First-principles data

orthorhombic Li2Pd3Au7 (Fmmm)
functional: r2SCAN+rVV10
incompressibility: 142 GPa

Hf3GaO (Cmcm)
functional: r²SCAN
incompressibility: 165 GPa

hexagonal Ba3TmRu2O9 (P6_3/mmc)
functional: r²SCAN
incompressibility: 135 GPa

orthorhombic CdAlSbSe (I2_12_12_1)
functional: r2SCAN+rVV10
incompressibility: 50 GPa

In5Te (P-1)
functional: r2SCAN+rVV10
incompressibility: 42 GPa

orthorhombic Ti4Mn2Si5 (Ibam)
functional: r²SCAN
incompressibility: 152 GPa

tetragonal Mg2MnF6 (P4_2/mnm)
functional: r2SCAN+U+rVV10
incompressibility: 105 GPa

monoclinic SrLaMnSbO6 (Pc)
functional: r²SCAN
incompressibility: 144 GPa

cubic Ca3MgO (Pm-3m)
functional: r²SCAN
incompressibility: 44 GPa

tetragonal Zn4BeS5 (I-4)
functional: r²SCAN
incompressibility: 82 GPa

Np2Ni3Si5 (Ibam)
functional: r²SCAN
incompressibility: 139 GPa

monoclinic HfS2Cl2 (C2/m)
functional: r2SCAN+D4
incompressibility: 25 GPa